Computed values

cobalt(II) hydroxide(001) [C2/m], H termination above O, from the bulk band edges
functional: HSE06
electron affinity: -0.41 eV

Ga2MgSiN4(102) [I-42m], Ga2MgSiN4 termination above Ga2MgSiN4
functional: r2SCAN
surface energy: 2.18 J/m²